Simulation summary

gaseous RuI2⁻, anion of: ruthenium diiodide by ωB97M-V//ωB97X-D3(BJ) → ground-state 2S + 1 value 4
gaseous InMe(SiMe3)⁻, anion of: methyl(trimethylsilyl)indium by ωB97M-V//ωB97X-D3(BJ) → ground-state 2S + 1 value 1
gaseous Pd(allyl)⁺, cation of: (allyl)palladium by ωB97M-V//ωB97X-D3(BJ) → ground-state 2S + 1 value 1
gaseous PEt⁺, cation of: ethylphosphorus by ωB97M-V//ωB97X-D3(BJ) → ground-state 2S + 1 value 2
gaseous WCl3 by ωB97M-V//PBE0-D3(BJ) → spin multiplicity of the lowest-energy spin state 4
gaseous Mo(C2H4)(CO)5⁻, in loosely held pieces, anion of: pentacarbonyl(ethylene)molybdenum by ωB97M-V//ωB97X-D3(BJ) → ground-state 2S + 1 value 2
gaseous SrCp⁻, anion of: (cyclopentadienyl)strontium by ωB97M-V//ωB97X-D3(BJ) → ground-state 2S + 1 value 1
gaseous AlH(tBu)⁻, anion of: (tert-butyl)hydridoaluminium by ωB97M-V//ωB97X-D3(BJ) → ground-state 2S + 1 value 1
gaseous CoHF2⁻, anion of: difluorohydridocobalt by ωB97M-V//ωB97X-D3(BJ) → ground-state 2S + 1 value 4
gaseous In(OH)2 by ωB97M-V//PBE0-D3(BJ) → spin multiplicity of the lowest-energy spin state 2
gaseous Mn(dmamp)2, dmamp: 1-dimethylamino-2-methyl-2-propoxo by ωB97M-V//PBE0-D3(BJ) → spin multiplicity of the lowest-energy spin state 6
gaseous WHF2⁺, cation of: difluorohydridotungsten by ωB97M-V//ωB97X-D3(BJ) → ground-state 2S + 1 value 3
gaseous Co(NMe2)⁺, cation of: (dimethylamido)cobalt by ωB97M-V//ωB97X-D3(BJ) → ground-state 2S + 1 value 4
gaseous Fe(CO)3(SMe2)⁻, anion of: tricarbonyl(dimethyl sulfide)iron by ωB97M-V//ωB97X-D3(BJ) → ground-state 2S + 1 value 2
gaseous Zn(CH2)(CH3) by ωB97M-V//ωB97X-D3(BJ) → 2S + 1 of the lowest-energy spin state 2
gaseous Co(CH3N(CH3)CH2CHN(CH3)CH3)Cl2 by ωB97M-V//ωB97X-D3(BJ) (remark: spin-contaminated) → 2S + 1 of the lowest-energy spin state 3